First-principles data

With r²SCAN, we obtain for PuGe3 in Pm-3m, no. 221 a mean energy for a set of vacant lattice sites of 0.64 eV.
Calculations on TaMnIr2 in Fm-3m, no. 225 with r²SCAN yield a mean energy for a set of vacant lattice sites of 0.82 eV.